{"compound": "orthorhombic Au4In3Sb", "space_group": "Pmm2, No. 25", "system": "Hg at the Au position (next to 2 Au, 3 In and 4 Sb), 1 in 16", "method": "PBEsol", "substitution energy E_sub [eV]": 0.39}
{"compound": "Ba2SrIn", "space_group": "P4mm", "system": "Cs substituting for Ba (12-fold site), 1 in 16", "method": "r2SCAN+D4", "substitution energy E_sub [eV]": 0.46}
{"compound": "Ba3ScSn2O9", "space_group": "P-3m1", "system": "C substituting for O (next to 2 Sn), 1 in 18", "method": "PBEsol", "substitution energy E_sub [eV]": 7.19}
{"compound": "monoclinic SrPt3P", "space_group": "C2/m, No. 12", "system": "K at the Sr position, 1 in 6", "method": "SevenNet-0 (machine-learned potential)", "substitution energy E_sub [eV]": 1.90}
{"compound": "tetragonal SnGe", "space_group": "P-4m2, No. 115", "system": "As at the Ge position (next to 2 Ge and 2 Sn), 1 in 16", "method": "BEEF-vdW", "remark": "doubtful", "substitution energy E_sub [eV]": 0.04}
{"compound": "rhombohedral HfGe2Si3N8", "space_group": "R-3m, No. 166", "system": "Sn at the Si position, 1 in 6", "method": "HSE06", "remark": "doubtful: it includes the strain energy of another functional's geometry", "substitution energy E_sub [eV]": 3.95}
{"compound": "orthorhombic HfPtSi", "space_group": "Pnma, No. 62", "system": "As at the Si position, 1 in 8", "method": "r2SCAN+SOC", "substitution energy E_sub [eV]": 0.84}
{"compound": "tetragonal Mn2B", "space_group": "I4/mcm, No. 140", "system": "Co at the Mn position, 1 in 16", "method": "PET-OMat-S (machine-learned potential)", "substitution energy E_sub [eV]": 0.42}
{"compound": "TiSn2PtSe8", "space_group": "P3m1", "system": "Ta substituting for Sn (site 1 of 2), 1 in 6", "method": "HSE06", "remark": "doubtful: it includes the strain energy of another functional's geometry", "substitution energy E_sub [eV]": -1.24}
{"compound": "MnAu2Ga", "space_group": "Fm-3m", "system": "Cd substituting for Ga, 1 in 8", "method": "BEEF-vdW", "substitution energy E_sub [eV]": -0.01}
{"compound": "monoclinic Sn4Ge3Si5", "space_group": "Pm, No. 6", "system": "Pb at the Sn position (next to 2 Si and 2 Sn), 1 in 8", "method": "PET-OMat-S (machine-learned potential)", "substitution energy E_sub [eV]": 0.61}
{"compound": "tetragonal zircon BiVO4", "space_group": "I41/amd, No. 141", "system": "W at the vanadium position, 1 in 6", "method": "PBEsol", "substitution energy E_sub [eV]": 2.13}
{"compound": "cubic ZrNbW4", "space_group": "F-43m, No. 216", "system": "Fe at the W position, 1 in 16", "method": "LDA", "remark": "doubtful: it includes the strain energy of another functional's geometry", "substitution energy E_sub [eV]": 0.09}
{"compound": "hexagonal Hf3ZrN4", "space_group": "P-6m2, No. 187", "system": "S at the N position (next to 6 Hf), 1 in 16", "method": "LDA", "remark": "doubtful: it includes the strain energy of another functional's geometry", "substitution energy E_sub [eV]": 3.18}
{"compound": "Sr-åkermanite (Sr2MgSi2O7)", "system": "Lu at the Sr position, 1 in 8", "method": "PBEsol+D3(BJ)", "remark": "doubtful: it includes the strain energy of another functional's geometry", "substitution energy E_sub [eV]": 2.05}
{"compound": "orthorhombic SrLaNiO4", "space_group": "Cmcm, No. 63", "system": "Y at the La position, 1 in 4", "method": "BLYP", "remark": "doubtful: it includes the strain energy of another functional's geometry", "substitution energy E_sub [eV]": 0.00}